DFT-LDA run on NaRhSe2 (11-20) surface (space group No. 166), 7.6-Å-thick slab (remark: doubtful: it includes the strain energy of another functional's geometry) finished: surface energy γ = 0.96 J/m²